Simulation summary

At the r2SCAN+rVV10 level, a surface Al atom (bonded to 3 O and H; 0.4 Å above the adsorbate-free surface's top heavy atom) beside intact adsorbed SiH3Cl on bare α-Al2O3(0001) (coverage 0.73 per nm²) (remark: partly dissociated, with a bond stretched by over 18%; at best metastable, as a reacted form is lower; a bond of the surface opens) shows a shortest bond length Al-O of 1.68 Å, a longest bond length Al-O of 1.84 Å and a bond length Al-H of 1.70 Å.